Task: estimate the r²SCAN result for Ce3PrNd2N6 (No. 12).
Answer: net moment without the 4f moments of Pr and Nd 0.00 μB per formula unit

Task: estimate the HSE result for RbTl3Ce2S6 (No. 12).
Answer: calculated least direct gap 1.36 eV, calculated band gap with spin-orbit coupling 1.13 eV and calculated least direct gap with spin-orbit coupling 1.25 eV

Q: What does r²SCAN give for Y2InGe2 (P4/mbm)?
A: The states at the Fermi level is 0.45 per eV per atom.

Q: What does r²SCAN give for Sc3Zn2Sn (No. 65)?
A: The interband ε2 (3 eV) is 14 and the interband ε2 (5 eV) is 7.8.

Task: estimate the r2SCAN+rVV10 result for C3H7ClN8 (No. 2).
Answer: energy of formation -0.09 eV per atom

Q: What does r²SCAN give for FeTeSe (No. 31)?
A: The states at Fermi level with spin-orbit coupling is 0.31 per eV per atom.

Task: estimate the r²SCAN result for Mg2CoGe2 (No. 12).
Answer: field gradient Vzz (Co) -6.00 ×10²¹ V/m², field gradient's asymmetry (Co) 0.21, quadrupole coupling size (Co) 60.9 MHz and highest NQR line (Co) 13.0 MHz

Q: What does r2SCAN+U give for BaMn2Fe4O11 (Cc)?
A: The net moment is 0.33 μB per atom.